According to r2SCAN+D3(BJ), Ag2Ga2STe3 [P3m1] has an electronic density of states near the Fermi level (within about 0.2 eV) of 0.657 states/eV per atom. At the DFT-PBEsol level, Nb2PdPt5 [C222] shows a speed of sound (longitudinal, polycrystalline) of 4.999 km s⁻¹, a polycrystalline transverse sound velocity of 2.602 km s⁻¹ and a Debye temperature derived from elastic moduli of 349.0 K.